First-principles data

Compound, Symmetry, Functional, Remark, Result
Ga5AgSeS7, R3m, PET-OMat-S (machine-learned potential), without LO-TO splitting, highest zone-center phonon frequency 389 cm-1
ScPt5In2 intermetallic, I4/mmm, DFT (r2SCAN), -, formation energy -0.77 eV/atom
Ba2YZrO6 (barium yttrium zirconium oxide), C2/m, DFT (r2SCAN), -, formation energy -3.34 eV/atom
ScYAsSb, R3m, OFR2, -, density of states within about 0.2 eV of the Fermi level 0.148 states/eV per atom